Computed values

| Compound | Symmetry | System | Method | Remark | Result |
|---|---|---|---|---|---|
| Mo substituting for one Ir atom at a depth of 4.4 Å in Ir(111) | - | - | BEEF-vdW on rescaled rev-vdW-DF2 geometries | the same calculation in rev-vdW-DF2 missed its lab check on pure metals | energy to replace one iridium atom with molybdenum using the elemental solids as reservoirs -1.22 eV |
| alpha-quartz SiO2 | P3221 | C on Si's site, charge 0, C2 symmetry, local vibrational mode: the 3rd highest of 6, in a phonon gap | r²SCAN | its lab check passed, but had no case like this | ¹²C→¹³C isotope shift of the harmonic frequency for the defect's C atom -18.0 cm⁻¹ |
| pristine Mo(110) | - | MoO2Cl2 adsorbed on a full inhibitor layer of phenol (bound by phenol → C6H5O* + ½ H2; 2.6 per nm²), less one molecule per cell,, supercell area of 1.54 nm² | transition-state theory on optB88-vdW//r²SCAN+rVV10 | not checked against measurements; with estimated vibrations | Arrhenius desorption activation energy of the intact molecule at 400 °C 4.55 eV; log10 of the rate coefficient for molecular desorption in s⁻¹ at 250 °C -25.7; log10 of the rate coefficient for molecular desorption in s⁻¹ at 400 °C -15.9; log10 of the rate coefficient for molecular desorption in s⁻¹ at 550 °C -9.7 |
| interstitial nitrogen in the Σ9 (221)[1-10] symmetrical tilt boundary of CsCl-structured NiAl | - | boundary loaded with 4.06 solute atoms per nm² | PBEsol + Landauer transport | the same calculation in r2SCAN missed its lab check on pure metals' clean boundaries; a lower structure may exist; may not be converged | additional specific resistance due to the solute 0.48 fΩ m²; specific resistance (resistance × area) 1.54 fΩ m²; mean electron reflectivity 62.1 %; Landauer G/A 0.4032 ×10¹⁵ S/m² |
| a-HfO2 with 6.7 F/nm² | - | ligand transfer F* + Hacac → acac* + HF, which hands acac to a top Hf atom (originally bonded to 5 F and 1 O), cell area 1.19 nm² | rev-vdW-DF2//r²SCAN+rVV10 | not checked against measurements; one patch of a glass that a learned potential made; the surface is metastable, as it has a lower form | energy of adsorption before the reaction step (negative if bound) -1.38 eV; ΔE from separated reactants to adsorbed products, prior to desorption -0.55 eV; ΔE_rxn (separated reactants → separated products, lowest-energy surface configuration found) -0.33 eV |
| Pb3Au | I-42m | r2SCAN-optimized geometry | LAK | - | ρλ along the a axis at constant λ 25.9 ×10⁻¹⁶ Ω m²; product of bulk resistivity and electron mean free path for current along c, with constant mean free path 15.1 ×10⁻¹⁶ Ω m²; ρ0λ from the directionally averaged conductivity in the constant-mean-free-path approximation 20.9 ×10⁻¹⁶ Ω m² |
| Al3Ti | I4/mmm | Zr substitutional on Ti (Zr_Ti), element-rich limits at μi = μi(pure element) or where a vacancy formation energy reaches zero, other compounds neglected | RPBE on r²SCAN geometries | not checked against measurements | Zr impurity formation energy in the Ti-rich limit, referenced to bulk Zr -0.12 eV; Zr impurity formation energy in the Al-rich limit, referenced to bulk Zr -1.68 eV |
| pristine am-InGaZnO4 surface | - | O atom (bonded to C and Si; O-C 1.42 Å, O-Si 1.64 Å) of intact adsorbed Si(OEt)4, areal coverage of 0.86 per square nanometer | PBEsol ΔSCF on r²SCAN+rVV10 geometries | not checked against measurements; one small patch, and a learned potential made the glass; at best metastable, as a reacted form is lower | O 1s binding energy minus that of O attached to C and Si in gas-phase Si(OC2H5)4 -0.03 eV |
| Si-I | - | F interstitial paired with the O interstitial (F_i–O_i), charge 0, spin 1/2, about Cs symmetry, nucleus: Si with 4 Si at 2.33 to 2.36 Å, 5.45 Å from the atom with the most spin | HSE | this charge is never the stable one | ∫(ρ↑ − ρ↓) dV over the atom's Voronoi cell 0.009 electrons; spin-up minus spin-down s occupation in the atom's PAW sphere 0.002 electrons; p-orbital spin population in the atom's PAW sphere 0.003 electrons |
| Si substituting for Mo at the coincidence interface of tetragonal MoSi2(110) with Ta-terminated WC-type TaN(0001) | - | most stable site, one antisite atom per 0.71 nm², matched at 4:9 surface cells, rotated by 0.1°, TaN strained by 2.8% and 2.5% | r²SCAN | an idealized interface, with no sites tried inside the TaN | shortest Si-Si bond length at the antisite atom 2.36 Å; minimum Si-Ta separation at the Si antisite 2.68 Å; minimum Si-Mo separation at the Si antisite 2.84 Å; AIM charge of the Si antisite -0.50 e; Voronoi polyhedron volume, Si antisite 14.5 Å^3 |
| Zn_Si substitutional defect at the Σ11 (113) symmetric [1-10]-tilt grain boundary in fluorite CoSi2 | - | Si-site substitution, d = 1.4 Å from the GB plane, GB area per solute 0.94 nm² | r²SCAN | not checked against measurements | E_seg relative to a substitutional site in bulk CoSi2 (negative if bound) -0.92 eV |
| Ru(10-11) with adsorbed CH3CH(CH3)CH(CH3)CH3 | - | - | rev-vdW-DF2 | - | ΔZPE of adsorption -0.06 eV; net QTAIM charge on the adsorbate 0.01 e; adsorption-induced work function change at a coverage of one adsorbate per 0.93 nm² -0.82 eV; highest harmonic vibrational frequency of the adsorbate 3037 cm⁻¹ |
| Sc-substituted wurtzite AlN (33.3% cation-site substitution) | - | (0001) film, in-plane biaxial strain 0%, a single quasi-random Al32Sc16N48 configuration, best (lowest) unconstrained path found for reversing P in 48 f.u. | r²SCAN+rVV10 | not checked against measurements | activation barrier for ferroelectric switching 61.9 meV per formula unit |
| N on O's site in amorphous In-Ga oxide (In:Ga = 2:1) | - | mean over 3 sites with 4 In around the defect's anion, Fermi level at the conduction band minimum, against ½N2 and ½O2 | HSE | a learned potential made the glass; not checked against measurements, and a related check on crystals missed | defect formation energy E^f[X^q] for q = -1 3.91 eV |
| aqueous oxidation of the Si-H bond of Si(SiH3)3-H (a cluster model of silicon) by H2O2 with F⁻ | - | microsolvated by 3 additional waters, 1 M etchant with its components preassociated, oxidation via a stepwise route | r²SCAN-D4/SMD//B3LYP-D4 | this method missed its lab check; the change with temperature is unreliable | log10 of the Eyring rate constant per bond (s⁻¹) at 80 °C and 1 M preassociated etchant -1.0 |
| Ni(Me-amd)2 adsorbed on Ni/Si-terminated NiSi(111) | - | Me-amd: N,N'-dimethylacetamidinate | RPBE//rev-vdW-DF2 | the same calculation in rev-vdW-DF2 missed its lab check | adsorption energy E_ads (negative = bound) -2.36 eV; formation energy relative to Ni(s), CH4(g), NH3(g) and H2(g) 9.74 eV |
| hexagonal-phase La2O3(0001) hydroxylated to 10.0 OH groups/nm² | - | reaction O-H* + HfCl4 → O-HfCl3* + HCl, 1.20 nm² periodic slab, gas held at 10 Pa | transition-state theory on ωB97M-V//r²SCAN+rVV10 | r2SCAN+rVV10 missed its lab check on sticking probabilities; a higher saddle may lie on the way; other bonds change too; the saddle may be that of another motion; the slab has a lower form; the surface has many forms, and lower ones may exist; with estimated vibrations | log10 kr (reverse reaction, kr in s⁻¹) at 250 °C 11.7; log10 of the reactive uptake coefficient at 250 °C 0.0 |
| alpha-AlF3 | R-3c | interstitial N | HSE | a lower state may be missing; the guest may have taken a host atom's site; the host's gap may be too narrow; this method missed its lab check | (1-/3-) charge transition level above the VBM 8.61 eV; (1-/3-) charge transition level below the CBM 1.93 eV |
| pristine Cu(111) | - | reaction C4H9S* → C4H9* + S* at a full inhibitor layer of butanethiol (bound by BuSH → C4H9S* + ½ H2; 6.1 per nm²), supercell area of 1.48 nm² | transition-state theory on optB88-vdW//r²SCAN+rVV10 | r2SCAN+rVV10 missed its lab check on layers' densities and losses; the product can fall back, so it assumes a further step that takes 1 s; the products may lie far above their lowest places | log10 of the site-normalised net rate (s⁻¹) at 150 °C, parallel reactions not considered -14.8; log10 of the site-normalised net rate (s⁻¹) at 250 °C, parallel reactions not considered -12.0; log10 of the site-normalised net rate (s⁻¹) at 350 °C, parallel reactions not considered -10.1; log10 of the site-normalised net rate (s⁻¹) at 450 °C, parallel reactions not considered -8.7 |
| (0001) surface of β-Si3N4 with NH2 and NH coverages of 6.0 and 6.0 nm⁻² | - | surface N atom (bonded to 2 H and Si, and to Hf of the adsorbate; level with the adsorbate-free surface's top heavy atom) beside intact adsorbed HfF4, areal coverage of 0.67 per square nanometer | HSE06 ΔSCF on r²SCAN+rVV10 geometries | its lab check passed, but had no case like this | N 1s BE (vs. E_vac of the adsorbate-free surface, one-point calibration to experiment) 403.29 eV; N 1s BE shift from the substrate signal 2.86 eV |
| Pt | Fm-3m | O trapped at a vacancy, vacancies in equilibrium, under 1 bar of O2, if no compound forms | PBEsol on rescaled r²SCAN geometries | not checked against measurements; run without spin, though r2SCAN would give the crystal moments | log₁₀ solubility of O (O/host atomic ratio) at 100 °C -22.0; log₁₀ solubility of O (O/host atomic ratio) at 400 °C -13.9; log₁₀ solubility of O (O/host atomic ratio) at 800 °C -10.1 |
| m-ZrO2 (100) slab in vacuum (P21/c, 6 cation layers) | - | HCl adsorbed on both faces, 1 per 28 Å² on each | r²SCAN+rVV10 | not checked against measurements | σ_surf along the 5.23 Å cell vector (tension-positive convention) -0.35 N/m; surface stress perpendicular to the 5.23 Å cell edge (tensile positive) -0.78 N/m; absolute shear surface stress along the 5.23 Å lattice vector 0.20 N/m |
| bare bixbyite-type In2O3(111) | - | ligand transfer O* + Hacac → O-H* + acac*, which hands acac to a top In atom (originally bonded to 5 O), cell area 1.78 nm² | ωB97M-V//r²SCAN+rVV10 | not checked against measurements | energy of adsorption before the reaction step (negative if bound) -1.55 eV; product energy with respect to the separated reactants -2.02 eV; reaction energy (from the separated reactants to the product, in the surface's lowest form found) -2.38 eV |
| reaction CH2C* → CH2* + C* on Si-terminated hexagonal MoSi2(10-11) | - | - | rev-vdW-DF2 | not checked against measurements | energy change of the surface reaction, each species adsorbed on its own 0.04 eV |